Simulation summary

HSE06-D3//r2SCAN+rVV10 predicts that acetic acid adsorbed on Si(111), with one H on each top Si atom (coverage 0.87 per nm², reacted: C2H5O2 (with H from the surface, on Si)) (remark: not checked against measurements; other products may be lower) has a reactive adsorption energy from the gas (negative if exothermic) of -1.03 eV.
r2SCAN+rVV10 gives C<sub>2</sub>H<sub>2</sub> on low-cristobalite SiO<sub>2</sub>(101) with OSiMe3 and OH densities of 2.4 and 2.4 per nm², respectively (coverage 0.61 per nm², reacted: C3H5 (with CH3 from the surface, on Si)) (remark: not checked against measurements; one of several forms of this termination; other products may be lower) a reactive adsorption energy from the gas (negative if exothermic) of -2.02 eV.